First-principles data

GaAl3N4 (P-43m, No. 215), +1.8% shear strain between [001] and [110] by PBEsol -> mean nearest-neighbour (NN) spacing 1.896 angstrom, min. N–1NN distance 1.888 angstrom, distance from nitrogen to the furthest atom in its first coordination sphere 1.955 angstrom